{"formula": "hydroxylated rutile-SnO2(110) carrying 4.7 terminal OH nm⁻² and 4.7 bridging OH nm⁻²", "case": "reaction O-ZnMe* + H2O → O-Zn(OH)* + CH4 (co-reactant's ligand exchange; following O-H* + ZnMe2 → O-ZnMe* + CH4; the grafted Zn is bonded to one O and one OH of the surface), surface cell area 1.29 nm²", "xc": "HSE06-D3(BJ)//r2SCAN+rVV10", "remark": "not checked against measurements; other bonds change too; sensitive to the slab's thickness", "reaction energy from separated reactants to separated products [eV]": -0.87, "E(adsorbed products) − E(separated reactants), before desorption [eV]": -1.14, "desorption energy of the gas-phase product [eV]": 0.27}
{"formula": "SiHF(ads) → SiF(ads) + H(ads) on the Pt(111) surface", "xc": "RPBE//rev-vdW-DF2", "remark": "not checked against measurements", "ΔE_rxn (species adsorbed separately) [eV]": -0.77}
{"formula": "reaction Cu(dmap)* + H* → Cu* + Hdmap* on Al/Cu-terminated η2-CuAl(001) (axes b < c < a)", "case": "Hdmap: 1-dimethylamino-2-propanol, dmap: 1-dimethylamino-2-propoxide", "xc": "optB88-vdW//rev-vdW-DF2", "remark": "this method puts whole depositions too far uphill", "ΔE_rxn (species adsorbed separately) [eV]": 1.20}
{"formula": "adsorbed CH3NH2 splitting into adsorbed CH3 and NH2 on tetragonal MoSi2(110) with Mo/Si termination", "xc": "optB88-vdW//rev-vdW-DF2", "remark": "not checked against measurements", "ΔE_rxn (species adsorbed separately) [eV]": -0.15}
{"formula": "elementary step HCHO* → CH2* + O* on PF3-covered Ir(111) with 2.9 preadsorbed PF3 per nm²", "case": "1.03 nm² surface supercell", "xc": "optB88-vdW//rev-vdW-DF2", "remark": "not checked against measurements; an adsorbed state may be short-lived", "ΔE_rxn (species adsorbed separately) [eV]": -0.09}
{"formula": "conversion of the ring species cyclo[CH2CH2CH2CHCH]* to cyclo[CH2CH2CHCHCH]* with release of H* onto Hf/N-terminated HfN(100)", "xc": "RPBE//rev-vdW-DF2", "remark": "not checked against measurements", "ΔE_rxn (species adsorbed separately) [eV]": -0.05}
{"formula": "CH3OH* dissociation to CH2OH* and H* on Rh(211) with 1.7 preadsorbed methylcyclopentadienyl groups per nm²", "case": "1.78 nm² surface supercell", "xc": "optB88-vdW//rev-vdW-DF2", "remark": "not checked against measurements; the layer has a lower arrangement that the search missed", "ΔE_rxn (species adsorbed separately) [eV]": -0.26}
{"formula": "the reaction CH3CH2NHCH3* → CH3CHNHCH3* + H* on Co/Si-terminated CoSi2(110)", "xc": "r2SCAN+rVV10//rev-vdW-DF2", "remark": "not checked against measurements", "ΔE_rxn (species adsorbed separately) [eV]": -0.28}
{"formula": "the reaction CH3CH2OH* + Br* → CH3CH2O* + HBr* on Mo(110) precovered with 5.3 Br per nm²", "case": "1.12 nm² cell", "xc": "optB88-vdW//rev-vdW-DF2", "remark": "not checked against measurements; the layer rearranges into a higher form than its reference, and a lower one may exist", "ΔE_rxn (species adsorbed separately) [eV]": 0.81}
{"formula": "reaction Al(CH2CHCH2)(N(CH3)2)2* → Al(N(CH3)2)2* + CH2CHCH2* on Al-terminated Ni2Al3(10-11)", "xc": "RPBE//rev-vdW-DF2", "remark": "this method puts whole depositions too far uphill", "ΔE_rxn (species adsorbed separately) [eV]": -0.63}
{"formula": "otherwise hydrogen-covered germanium (001)-(2×1) surface", "case": "reaction Br* + H* → HBr(g) (recombinative desorption) at facing atoms of two dimer rows (Ge-Br and Ge-H), surface cell area 2.56 nm²", "xc": "RPBE//r2SCAN+rVV10", "remark": "not checked against measurements; its electronic state is in doubt", "reaction energy including product desorption [eV]": 2.06, "surface reaction energy excluding product desorption [eV]": 2.10, "desorption energy of the gas-phase product [eV]": -0.04}
{"formula": "CH3CHCH(a) → CH3CCH(a) + H(a) on the Al-terminated (100) face of NiAl", "xc": "rev-vdW-DF2", "remark": "not checked against measurements", "ΔE_rxn (species adsorbed separately) [eV]": -0.33}